DFT results

Q: What does DFT-r2SCAN give for Au6ZnSb (space group C2/m)?
A: The Sb 5p PDOS per atom integrated over occupied states is 3.5 and the E_F-referenced center of mass of the occupied Sb 5p partial DOS is -4.25 eV.

Q: What does r²SCAN+rVV10 give for Rb12NpO7 (space group R-3)?
A: The Rb 4p PDOS per atom integrated over occupied states is 6.0, the E_F-referenced center of mass of the occupied Rb 4p partial DOS is -12.53 eV, the Np 6d PDOS per atom integrated over occupied states is 1.7, the E_F-referenced center of mass of the occupied Np 6d partial DOS is -4.07 eV, the Np 5f PDOS per atom integrated over occupied states is 3.6 and the E_F-referenced center of mass of the occupied Np 5f partial DOS is -2.52 eV.

Task: estimate the DFT-r2SCAN result for La6Mg5Zn (space group Cmmm).
Answer: La 5d PDOS per atom integrated over occupied states 2.7, E_F-referenced center of mass of the occupied La 5d partial DOS -1.14 eV, La 4f PDOS per atom integrated over occupied states 0.1, E_F-referenced center of mass of the occupied La 4f partial DOS -0.66 eV, Zn 3d PDOS per atom integrated over occupied states 10 and E_F-referenced center of mass of the occupied Zn 3d partial DOS -7.00 eV

Q: What does DFT-r2SCAN give for i-MAX Sc2Mo4Al3C3?
A: The C 2p PDOS per atom integrated over occupied states is 3.1 and the E_F-referenced center of mass of the occupied C 2p partial DOS is -4.68 eV.

Task: estimate the DFT-r2SCAN result for CsNa2Gd2(BO3)(PO4)2 (space group Cmcm).
Answer: Cs 5p PDOS per atom integrated over occupied states 6.0, mean energy of the filled cesium 5p states measured from the valence band edge -6.60 eV, Gd 5d PDOS per atom integrated over occupied states 1.2, mean energy of the filled gadolinium 5d states measured from the valence band edge -2.93 eV, Gd 4f PDOS per atom integrated over occupied states 7.1 and mean energy of the filled gadolinium 4f states measured from the valence band edge -2.00 eV

Task: estimate the r²SCAN+rVV10 result for Cs6AgAu2I3 (space group C2/m).
Answer: Cs 5p PDOS per atom integrated over occupied states 6.0, mean energy of the filled cesium 5p states measured from the valence band edge -8.55 eV, Ag 4d PDOS per atom integrated over occupied states 10, mean energy of the filled silver 4d states measured from the valence band edge -2.73 eV, Au 5d PDOS per atom integrated over occupied states 10 and mean energy of the filled gold 5d states measured from the valence band edge -2.26 eV

Task: estimate the DFT-r2SCAN result for Zr3Fe8Ir (space group R3m).
Answer: Zr 4d PDOS per atom integrated over occupied states 3.2, E_F-referenced center of mass of the occupied Zr 4d partial DOS -2.50 eV, Fe 3d PDOS per atom integrated over occupied states 6.7, E_F-referenced center of mass of the occupied Fe 3d partial DOS -2.62 eV, Ir 5d PDOS per atom integrated over occupied states 8.0 and E_F-referenced center of mass of the occupied Ir 5d partial DOS -2.93 eV

Task: estimate the r²SCAN+rVV10 result for C13H10Cl2N2PdS (space group P-1).
Answer: N 2p PDOS per atom integrated over occupied states 3.1, mean energy of the filled nitrogen 2p states measured from the valence band edge -5.21 eV, H 1s PDOS per atom integrated over occupied states 0.7, mean energy of the filled hydrogen 1s states measured from the valence band edge -5.94 eV, Pd 4d PDOS per atom integrated over occupied states 8.8 and mean energy of the filled palladium 4d states measured from the valence band edge -1.94 eV

Task: estimate the DFT-r2SCAN result for Ba6AgAu2N (space group R3).
Answer: N 2p PDOS per atom integrated over occupied states 4.8 and E_F-referenced center of mass of the occupied N 2p partial DOS -1.83 eV

Q: What does DFT-r2SCAN give for Co3CuSb12 (space group R-3)?
A: The Sb 5p PDOS per atom integrated over occupied states is 3.3 and the E_F-referenced center of mass of the occupied Sb 5p partial DOS is -3.49 eV.

Q: What does DFT-r2SCAN give for Y4Al2P (space group C2/m)?
A: The Y 4d PDOS per atom integrated over occupied states is 2.0, the E_F-referenced center of mass of the occupied Y 4d partial DOS is -1.76 eV, the Al 3p PDOS per atom integrated over occupied states is 2.5, the E_F-referenced center of mass of the occupied Al 3p partial DOS is -1.58 eV, the P 3p PDOS per atom integrated over occupied states is 3.9 and the E_F-referenced center of mass of the occupied P 3p partial DOS is -3.17 eV.

Q: What does r²SCAN+rVV10 give for vanadium pentoxide (space group Pnma)?
A: The V 3d PDOS per atom integrated over occupied states is 2.9, the mean energy of the filled vanadium 3d states measured from the valence band edge is -2.93 eV, the O 2p PDOS per atom integrated over occupied states is 4.7 and the mean energy of the filled oxygen 2p states measured from the valence band edge is -2.01 eV.

Q: What does DFT-r2SCAN give for SrCaSn2O6 (space group Pmn21)?
A: The Sn 5s PDOS per atom integrated over occupied states is 0.6, the mean energy of the filled tin 5s states measured from the valence band edge is -6.31 eV, the Sn 5p PDOS per atom integrated over occupied states is 0.9, the mean energy of the filled tin 5p states measured from the valence band edge is -3.47 eV, the O 2p PDOS per atom integrated over occupied states is 5.2 and the mean energy of the filled oxygen 2p states measured from the valence band edge is -1.57 eV.

Q: What does r²SCAN+U+rVV10 give for Pb5Cu2(CO3)(SO4)3(OH)6 (space group Pmn21)?
A: The H 1s PDOS per atom integrated over occupied states is 0.3, the mean energy of the filled hydrogen 1s states measured from the valence band edge is -6.27 eV, the C 2p PDOS per atom integrated over occupied states is 1.4, the mean energy of the filled carbon 2p states measured from the valence band edge is -5.87 eV, the S 3p PDOS per atom integrated over occupied states is 1.2 and the mean energy of the filled sulfur 3p states measured from the valence band edge is -6.64 eV.

Q: What does r²SCAN+rVV10 give for BiInSn2Te4 (space group I-4m2)?
A: The Bi 6s PDOS per atom integrated over occupied states is 1.9, the E_F-referenced center of mass of the occupied Bi 6s partial DOS is -11.35 eV, the Bi 6p PDOS per atom integrated over occupied states is 2.8, the E_F-referenced center of mass of the occupied Bi 6p partial DOS is -3.57 eV, the In 5s PDOS per atom integrated over occupied states is 1.6 and the E_F-referenced center of mass of the occupied In 5s partial DOS is -4.12 eV.

Task: estimate the r²SCAN+rVV10 result for CsBeScSe3 (space group Cmcm).
Answer: Cs 5p PDOS per atom integrated over occupied states 6.0, mean energy of the filled cesium 5p states measured from the valence band edge -8.28 eV, Sc 3d PDOS per atom integrated over occupied states 1.6, Se 4p PDOS per atom integrated over occupied states 4.7 and mean energy of the filled selenium 4p states measured from the valence band edge -2.20 eV